According to PBEsol (partly with r2SCAN force constants) + T-matrix and Boltzmann transport, Pd on Si's site in 3C-SiC [F-43m] (charge +2, no free-carrier scattering) (remark: the same calculation in r2SCAN missed its lab check on dopants that give free carriers; the defect's scattering is probably a little low; may not be converged in the phonon mesh; from a small supercell, whose images affect the defect strongly) has a lattice thermal conductivity at 300 K (1e17 defects/cm³) of 478 W/(m K), a lattice thermal conductivity at 300 K (1e18 defects/cm³) of 449 W/(m K), a lattice thermal conductivity at 300 K (1e19 defects/cm³) of 358 W/(m K) and a lattice thermal conductivity at 300 K (1e20 defects/cm³) of 187 W/(m K).